| Crystal | Space group | Functional | Result |
|---|---|---|---|
| Sr2IrCoSi2 (strontium iridium cobalt silicide) | P-4m2 | PBEsol+SOC | density of states within about 0.2 eV of the Fermi energy 0.537 states/eV per atom |
| HfCo2P2 (hafnium cobalt phosphide) | I4/mmm | DFT-HSE06 | net magnetization 0.32 Bohr magnetons per atom |